DFT results

[r²SCAN] intermetallic La₃Ir in Pnma, 193Ir Mössbauer resonance: quadrupole splitting ΔEQ of Ir = 4.11 mm/s, Vzz at the Ir nucleus = 26.6 ×10²¹ V/m², Ir quadrupolar asymmetry parameter ηQ = 0.10
[r²SCAN] PaIrS4 in Cccm, 193Ir Mössbauer spectrum: quadrupole splitting ΔEQ of Ir = -0.95 mm/s, Vzz at the Ir nucleus = -5.89 ×10²¹ V/m², Ir quadrupolar asymmetry parameter ηQ = 0.51
[r²SCAN] intermetallic BaCaAu₂ in P4/mmm, 197Au Mössbauer resonance: quadrupole splitting ΔEQ of Au = -0.49 mm/s, Vzz at the Au nucleus = -4.60 ×10²¹ V/m², Au quadrupolar asymmetry parameter ηQ = 0.00
[r²SCAN] intermetallic CrCo₂Ir in Ama2, 193Ir Mössbauer resonance: quadrupole splitting ΔEQ of Ir = -1.73 mm/s, Vzz at the Ir nucleus = -10.4 ×10²¹ V/m², Ir quadrupolar asymmetry parameter ηQ = 0.71
[r²SCAN] SrRuIrSn2 in P4/nmm, 193Ir Mössbauer spectrum: quadrupole splitting ΔEQ of Ir = -0.89 mm/s, Vzz at the Ir nucleus = -5.78 ×10²¹ V/m², Ir quadrupolar asymmetry parameter ηQ = 0.00
[r²SCAN] intermetallic Ir₂In₃ in P3̄m1, 193Ir Mössbauer resonance: quadrupole splitting ΔEQ of Ir = -0.45 mm/s, Vzz at the Ir nucleus = -2.90 ×10²¹ V/m², Ir quadrupolar asymmetry parameter ηQ = 0.00
[r²SCAN] nickel iridium oxide (NiIrO₄) in I4₁md, 193Ir Mössbauer resonance: quadrupole splitting ΔEQ of Ir = -3.63 mm/s, Vzz at the Ir nucleus = -22.9 ×10²¹ V/m², Ir quadrupolar asymmetry parameter ηQ = 0.40
[r²SCAN] intermetallic Ca₂Ir₂In in C2/c, 193Ir Mössbauer resonance: quadrupole splitting ΔEQ of Ir = -2.58 mm/s, Vzz at the Ir nucleus = -16.0 ×10²¹ V/m², Ir quadrupolar asymmetry parameter ηQ = 0.52
[r²SCAN] Sr2Cu3AuSb4 in P-4m2, 197Au Mössbauer spectrum: quadrupole splitting ΔEQ of Au = -0.47 mm/s, Vzz at the Au nucleus = -4.45 ×10²¹ V/m², Au quadrupolar asymmetry parameter ηQ = 0.00
[r²SCAN] intermetallic Sr₂Rh₃IrGa₄ in P4̄m2, 193Ir Mössbauer resonance: quadrupole splitting ΔEQ of Ir = 3.92 mm/s, Vzz at the Ir nucleus = 25.4 ×10²¹ V/m², Ir quadrupolar asymmetry parameter ηQ = 0.00
[r²SCAN] yttrium iridium fluoride (YIrF₆) in R3̄, 193Ir Mössbauer resonance: quadrupole splitting ΔEQ of Ir = 0.22 mm/s, Vzz at the Ir nucleus = 1.42 ×10²¹ V/m², Ir quadrupolar asymmetry parameter ηQ = 0.00
[r²SCAN] intermetallic Rh₃Ir₃Pt in R3̄, 193Ir Mössbauer resonance: quadrupole splitting ΔEQ of Ir = -0.25 mm/s, Vzz at the Ir nucleus = -1.45 ×10²¹ V/m², Ir quadrupolar asymmetry parameter ηQ = 0.93
[r²SCAN] intermetallic SrMg₉Au₂ in I4₁/amd, 197Au Mössbauer resonance: quadrupole splitting ΔEQ of Au = 1.01 mm/s, Vzz at the Au nucleus = 8.96 ×10²¹ V/m², Au quadrupolar asymmetry parameter ηQ = 0.63
[r²SCAN] LaAu2Ga3 in P6/mmm, 197Au Mössbauer spectrum: quadrupole splitting ΔEQ of Au = -1.42 mm/s, Vzz at the Au nucleus = -13.4 ×10²¹ V/m², Au quadrupolar asymmetry parameter ηQ = 0.00
[r²SCAN] intermetallic SrAu₄Sn in F4̄3m, 197Au Mössbauer resonance: quadrupole splitting ΔEQ of Au = -2.44 mm/s, Vzz at the Au nucleus = -23.0 ×10²¹ V/m², Au quadrupolar asymmetry parameter ηQ = 0.00
[r²SCAN] intermetallic Pd₁₂Pt₃Au in P4/mmm, 197Au Mössbauer resonance: quadrupole splitting ΔEQ of Au = 0.24 mm/s, Vzz at the Au nucleus = 2.28 ×10²¹ V/m², Au quadrupolar asymmetry parameter ηQ = 0.00
[r2SCAN+rVV10] intermetallic Ba₄RhAuZn₂ in P6̄m2, 197Au Mössbauer resonance: quadrupole splitting ΔEQ of Au = 2.77 mm/s, Vzz at the Au nucleus = 26.2 ×10²¹ V/m², Au quadrupolar asymmetry parameter ηQ = 0.00
[r²SCAN] barium rhodium gold germanide (Ba₂RhAuGe) in P4/nmm, 197Au Mössbauer resonance: quadrupole splitting ΔEQ of Au = -2.13 mm/s, Vzz at the Au nucleus = -20.1 ×10²¹ V/m², Au quadrupolar asymmetry parameter ηQ = 0.00
[r²SCAN] Y3Au2Zn2Si4 in Immm, 197Au Mössbauer spectrum: quadrupole splitting ΔEQ of Au = -1.05 mm/s, Vzz at the Au nucleus = -9.71 ×10²¹ V/m², Au quadrupolar asymmetry parameter ηQ = 0.37
[r²SCAN] intermetallic BaMg₃Au in P2₁/m, 197Au Mössbauer resonance: quadrupole splitting ΔEQ of Au = 2.60 mm/s, Vzz at the Au nucleus = 21.6 ×10²¹ V/m², Au quadrupolar asymmetry parameter ηQ = 0.94
[r2SCAN+rVV10] lithium gold iodide (LiAuI₃) in P1̄, 197Au Mössbauer resonance: quadrupole splitting ΔEQ of Au = -3.43 mm/s, Vzz at the Au nucleus = -32.3 ×10²¹ V/m², Au quadrupolar asymmetry parameter ηQ = 0.07
[r²SCAN] sodium gold oxide (NaAuO₂) in Cmcm, 197Au Mössbauer resonance: quadrupole splitting ΔEQ of Au = -0.90 mm/s, Vzz at the Au nucleus = -7.86 ×10²¹ V/m², Au quadrupolar asymmetry parameter ηQ = 0.69
[r²SCAN] intermetallic FeRh₃Ir in P2₁/m, 193Ir Mössbauer resonance: quadrupole splitting ΔEQ of Ir = 0.60 mm/s, Vzz at the Ir nucleus = 3.74 ×10²¹ V/m², Ir quadrupolar asymmetry parameter ηQ = 0.52
[r²SCAN] intermetallic SrIr₂Ga₉ in P6/mmm, 193Ir Mössbauer resonance: quadrupole splitting ΔEQ of Ir = 0.18 mm/s